Q: What does PBEsol give for NbV<sub>3</sub>CN<sub>3</sub> [P3m1]?
A: The electronic DOS in a window of about ±0.2 eV centered on the Fermi energy is 0.712 states/eV per atom, the spin polarization around the Fermi energy is -7.53 % and the maximum local spin moment is 0.217 μ_B.